Task: estimate the r²SCAN+rVV10 result for the reaction O-WF5* + glycol → O-WF4(OCH2CH2OH)* + HF (co-reactant's ligand exchange; following O-H* + WF6 → O-WF5* + HF; the grafted W is bonded to one O of the surface) on α-cristobalite SiO2(101) with 4.9 single silanols per nm² (1.63 nm² cell) (remark: this method missed its lab check on barriers).
Answer: activation energy from the adsorbed state 0.70 eV, E(TS) − E(separated reactants) -0.40 eV and back-reaction barrier from the surface-bound products 0.70 eV